formula & space group & case & theory & remark & result \\
\hline
HfNi$_{4}$P$_{2}$ & #136 & at the r2SCAN equilibrium geometry & r2SCAN with spin–orbit coupling & - & product ρλ of resistivity and mean free path (constant mean free path, along a) 13.2 ×10⁻¹⁶ Ω m²; product ρλ of resistivity and mean free path (constant mean free path, along c) 10.8 ×10⁻¹⁶ Ω m²; product ρλ of resistivity and mean free path (constant mean free path, from the conductivity's mean over directions) 12.3 ×10⁻¹⁶ Ω m² \\
SiH$_{4}$ adsorbed on α-cristobalite SiO$_{2}$(101) with 4.9 NH$_{2}$ per nm² & - & molecular adsorption, coverage 0.61 nm⁻² & RPA@PBEsol//r2SCAN+rVV10 & not checked against measurements; the surface is metastable, as it has a lower form & adsorption energy (negative if bound) -0.14 eV \\
Pca2_1 Hf$_{0.5}$Zr$_{0.5}$O$_{2}$ (011) slab in vacuum (8 cation layers) & - & polar axis along c, alternating Hf and Zr planes, 1 NH$_{2}$⁻ adsorbed on the positive surface and 1 H⁺ on the negative surface per 37 Å² cell & r2SCAN+rVV10 & not checked against measurements & mean cation Bader charge in cation layer 1 (counted from the polarization's positive face) 2.59 e; mean cation Bader charge in cation layer 2 (counted from the polarization's positive face) 2.65 e; mean cation Bader charge in cation layer 3 (counted from the polarization's positive face) 2.66 e; mean cation Bader charge in cation layer 4 (counted from the polarization's positive face) 2.66 e; mean cation Bader charge in cation layer 5 (counted from the polarization's positive face) 2.67 e; mean cation Bader charge in cation layer 6 (counted from the polarization's positive face) 2.67 e \\
aqueous cleavage of the Si-Si bond of SiH2(OH)-SiH2PH2 (a cluster model of phosphorus-doped silicon) by water & - & associative reaction in pure water with 3 more waters included explicitly, alternative to the lowest route found & DLPNO-CCSD(T)/CBS//B3LYP-D4 plus ωB97M-V/SMD solvation & this method missed its lab check & Gibbs energy barrier at 25 °C (largest rise from the reactants or any minimum reached first) 113.3 kJ/mol \\
hydrogenated amorphous silicon carbonitride (SiCN:H) with 39% H (modelled as Si36N22C28H54) & - & reaction Si-CH3 + H2 → Si-H + CH4 of one molecule with one Si-CH3 bond, mean over 3 typical bonds & rev-vdW-DF2 on r2SCAN+rVV10 geometries & barely checked against measurements; the glass is a bond-switching model; probably about 0.2 eV too low, to judge by coupled cluster on molecules & transition-state energy (relative to the free gas and the empty glass) 2.79 eV; activation barrier (from the molecule's lowest state beside the bond) 2.92 eV \\
non-crystalline InGaZnO$_{4}$ & - & O atom (bonded to 1 In and 2 Ga; 3.49 Å from the defect) at an O vacancy holding one H (charge -1; as H on metal; the missing O was bonded to 1 In and 2 Zn; nearest metals Zn at 1.9 Å, In at 2.2 Å, Zn at 2.4 Å, Ga at 3.0 Å and Zn at 3.5 Å) & r2SCAN meta-GGA & not checked against measurements; a learned potential made the glass; metals trap two of the electrons, and in HSE06 such forms are almost never as stable as charge +1; without the cell's charged background, about 0.2 eV higher per unit of positive charge; with the core hole its sign may differ & initial-state O 1s binding-energy shift (relative to its element's mean in the defect-free film) -0.30 eV; initial-state O 1s binding-energy shift (relative to the same atom without the defect) -0.47 eV \\
diamond-cubic Ge & Fd-3m & Nb on Ge's site & r2SCAN meta-GGA & this charge state isn't settled & distance from the Nb atom to its nearest neighbour, Ge (charge -2) 2.72 Å; displacement of the Nb atom from the lattice site (charge -2) 1.21 Å \\
wurtzite zinc(II) oxide & - & vacant O site adjacent to an Ag substitutional on Zn, defect charge of +1 & r2SCAN meta-GGA & - & Bader charge of O (one atom 3.6 Å from the defect's centre) -1.26 e; Bader charge of O (one atom 3.7 Å from the defect's centre) -1.26 e; Bader charge of O (mean over 2 atoms 3.8 Å from the defect's centre) -1.26 e \\
Heusler Cu$_{2}$TiAl & - & (110) single crystal, transport along [1$\bar{1}$0], fully diffuse surface scattering (p = 0) & r2SCAN + a Boltzmann size-effect model & not checked against measurements; its bulk resistivity comes from a calculation that missed its lab check & square-wire resistivity at 295 K (5 nm wide) 40.2 μΩ cm; square-wire resistivity at 295 K (10 nm wide) 27.0 μΩ cm; square-wire resistivity at 295 K (20 nm wide) 20.7 μΩ cm \\
RuO$_{3}$(ads) → RuO$_{2}$(ads) + O(ads) on Ru(0001) at a C precoverage of 3.9 nm⁻² & - & supercell area of 1.02 nm² & harmonic transition-state theory on rev-vdW-DF2 & this method missed its lab check on clean surfaces' barriers; the layer rearranges into a higher form than its reference, and a lower one may exist; the search may have missed a lower arrangement of the layer & log10 of the backward rate constant in s⁻¹ (300 °C, per site at unit coverages) 6.1 \\
monoclinic hafnium dioxide & #14 & Ta at an interstitial site, charge 0, spin 1/2, about C1 symmetry, nucleus: Ta with 6 O at 2.07 to 2.35 Å and 3 Hf at 2.60 to 2.83 Å, part of the defect and with the most spin & DD-PBE0 on HSE06 geometries & transition-metal guests' couplings missed their lab check; the orbital term is left out, and may be large; the isotropic part lacks core polarization & axial ¹⁸¹Ta hyperfine coupling b (A∥ = a + 2b) 108 MHz \\
F on O's site in amorphous In-Ga-Zn oxide (In:Ga:Zn = 1:1:4) & - & at an O site originally bonded to Zn at 1.87 Å, Zn at 1.92 Å, Zn at 1.93 Å, In at 2.24 Å & HISS & a learned potential made the glass; not checked against measurements; one site in one model & reaction energy of filling the O vacancy (negative if favourable) (from ½F2, charge 0 when empty and +1 when filled, Fermi level at the conduction band minimum) -3.85 eV; reaction energy of filling the O vacancy (negative if favourable) (from ½F2, charge +2 when empty and +1 when filled, Fermi level at the conduction band minimum) -5.47 eV \\
ruthenium monoaluminide (RuAl) & #221 & (430) surface plane, unreconstructed stepped surface with (110) terraces, edge termination ranked second in stability by PBEsol at midpoint chemical potentials, minimum coordination number 8 (on Ru), Al-deficient by 0.5 atoms per period vs. bulk and terraces & DFT (PBEsol) & not checked against measurements & work function 4.68 eV \\
a-TiO$_{2}$ with an OH site density of 4.1 sites/nm² & - & reaction O-H* + MoO2Cl2 → O-MoO2Cl* + HCl at a full inhibitor layer of 3-hexyne (bound by hexyne + H* → C6H11*; 2.7 per nm²), less one molecule per cell,, surface cell area 1.46 nm² & r2SCAN+rVV10 & not checked against measurements; one patch of a glass that a learned potential made; the separated products may be too high & reaction energy (from the separated reactants to the separated products) -0.45 eV \\
V2B3 & Cmcm & (100) top surface, current in that plane and perpendicular to [001], single crystal with fully diffuse surfaces & r2SCAN + a Boltzmann size-effect model & not checked against measurements; its bulk resistivity comes from a calculation that missed its lab check & square-wire resistivity at 295 K (5 nm wide) 42.7 μΩ cm; square-wire resistivity at 295 K (10 nm wide) 29.6 μΩ cm; square-wire resistivity at 295 K (20 nm wide) 22.9 μΩ cm \\
unsupported 4-cation-layer slab model of the rutile (P42/mnm) GeO$_{2}$ (110) surface & - & double-sided adsorption, 5 H$_{2}$O per side per (2×1) cell of 36 Å² & r2SCAN+rVV10 & not checked against measurements; some molecules are loosely bound and turn easily; sensitive to the arrangement of H; the k-mesh can miss a band edge & ionisation energy (mean of both faces) 5.66 eV; electron affinity (mean of both faces) 2.75 eV; calculated band gap (counting any surface states) 2.91 eV \\